DFT results

Formula; System; Method; Remark; Result
clean (110) surface of tungsten; "reaction Zr(NMe2)4 → C8H23N4Zr* + H* (by C-H scission; Zr(NMe2)4 = tetrakis(dimethylamido)zirconium) at a full inhibitor layer of butanethiol (bound by BuSH → C4H9* + S* + ½ H2; 2.7 per nm²), less one molecule per cell,, 1.48 nm² periodic slab model"; r²SCAN+rVV10; other bonds change too; "Bader charge on the reacting W atom in the transition state 0.21 e; Bader charge on the reacting C atom in the transition state 0.14 e; Bader charge on the reacting H atom in the transition state -0.19 e"
MgF2(110); ligand transfer F* + HCl → Cl* + HF, which hands Cl to a top Mg atom (originally bonded to 5 F), 1.58 nm² cell; r²SCAN+rVV10; "this method missed its lab check on barriers; no saddle was found; the ligand ends on another atom"; activation energy from the adsorbed state 1.25 eV
gaseous InH2(OSiMe3); name: dihydrido(trimethylsiloxo)indium; binary-encounter-Bethe (BEB) theory on Hartree-Fock orbitals with an ωB97M-V threshold; not checked against measurements; "total ionization cross section at an incident electron energy of 70 eV 18.1 Å²; total ionization cross section at an incident electron energy of 100 eV 17.7 Å²; total ionization cross section at an incident electron energy of 200 eV 14.2 Å²; total ionization cross section at an incident electron energy of 500 eV 8.45 Å²; total ionization cross section at an incident electron energy of 1000 eV 5.17 Å²"
gaseous LaCp2(NCO); -; PBE0-D3(BJ); -; "magnitude of the dipole moment 4.32 D; HOMO level -6.82 eV; theoretical HOMO–LUMO gap 5.09 eV; zero point energy 470.8 kJ mol⁻¹; S⦵(298 K) 515 J/(mol K); harmonic frequency of the mode with the highest IR intensity 2298 cm⁻¹"
a-In2O3; "O atom (neighbours In at 2.04 Å (which has 5 O), In at 2.12 Å (6 O), In at 2.13 Å (5 O); 2.6 Å from the defect) at an O vacancy (charge +2; the missing O was bonded to 4 In; nearest metals In at 2.3 Å, In at 2.5 Å, In at 2.5 Å, In at 2.6 Å and In at 3.1 Å)"; LAK ΔSCF on r²SCAN geometries; "not checked against measurements; a learned potential made the glass; without the cell's charged background, about 0.2 eV higher per unit of positive charge"; O 1s core-level binding energy shift relative to the O average in the defect-free film 0.01 eV
aqueous cleavage of the Si-O bond of Si(CH2NH2)(OH)2-OSiH3 (a cluster model of a low-k film or a silane's monolayer) by water; +3 explicit H2O, pure H2O, associative; ωB97M-V/SMD//B3LYP-D4; this method missed its lab check; "Gibbs free energy of activation ΔG‡ at 25 °C for the greatest climb from the reactants or any previously reached minimum 51.2 kJ mol⁻¹; log10 of the Eyring rate constant per bond (s⁻¹) in pure water at 25 °C 3.8"
aqueous cleavage of the Ga-O bond of [Ga(OH)3-OSi(OH)3]⁻ (a cluster model of a silicate of Ga) by HF with H3O⁺; via initial addition of the incoming ligand to the metal, 1 M etchant as a preformed complex, 3 added explicit waters; r²SCAN-D4/SMD//B3LYP-D4; "this method missed its lab check; includes the metal's uptake of water; the metal may hold too few waters; forms with a further bridge, which can be much lower, were left out"; Gibbs free energy of the product complex relative to the separated reactants at 25 °C -50.1 kJ mol⁻¹
bare Co(0001); "HfCl4 adsorbed on a full inhibitor layer of aniline (bound by aniline → C6H6N* + ½ H2; 2.0 per nm²), 1.47 nm² cell"; transition-state theory on rev-vdW-DF2//r²SCAN+rVV10; "not checked against measurements; the inhibitors move aside, over an unknown barrier; with estimated vibrations"; "Arrhenius desorption activation energy of the intact molecule at 250 °C 1.73 eV; log10 k_des (k_des in s⁻¹) for desorption of the intact molecule at 150 °C -3.1; log10 k_des (k_des in s⁻¹) for desorption of the intact molecule at 250 °C 0.9; log10 k_des (k_des in s⁻¹) for desorption of the intact molecule at 350 °C 3.5"
gaseous IrCl(PF3)2⁺; cation of: chlorobis(trifluorophosphine)iridium; ωB97M-V//ωB97X-D3(BJ); -; multiplicity of the electronic ground state 2
H adatom on free-standing monolayer 2H-WTe2; -; r²SCAN+rVV10; -; favoured charge state q for EF in the middle of the gap 1 e
OH-terminated MgO(111) with a bridging OH density of 13.1 nm⁻²; "C atom (bonded to 3 H and Al; one of 2 alike) of intact adsorbed AlMe2Cl, coverage 1.09 × 10¹⁴ cm⁻²"; r²SCAN on r²SCAN+rVV10 geometries; -; "Bader atomic charge q(C) in the electronic ground state -0.71 e; Bader charge of C with the core hole (hole charge included) -1.34 e; extra electrons in the adsorbate's Bader volumes with the core hole relative to the ground state (overestimate of charge transfer) 0.08; difference between the highest and lowest initial-state C 1s shifts of like atoms 0.12 eV"
the aqueous reaction HF + Ti(OH)3(NHTi(OH)3) → Ti(OH)3(NH2) + TiF(OH)3; undissociated molecules at 1 mol/L in pure water, no explicit solvent; PBE0-D3(BJ)/SMD//B3LYP-D4; "checked against only a few measurements; the continuum hydrates HF too weakly"; free-energy change ΔG from reactants to products at 25 °C -119.4 kJ mol⁻¹